{"formula": "a shorted capacitor of polar (Pca21) Hf0.5Zr0.5O2 (001) between W(110) electrodes", "case": "8 cation planes thick, ordered alloy, bcc W strained to fit the film, abrupt single-domain model, polarization counted from cubic fluorite, with 1/6 O added for each outermost cation at its top interface, polarized away from the top interface, planes counted from the interface that the polarization points away from", "xc": "r2SCAN+rVV10", "remark": "not checked against measurements", "average cation charge from Bader analysis in cation layer 7 [e]": 2.66, "average cation charge from Bader analysis in cation layer 8 [e]": 2.28}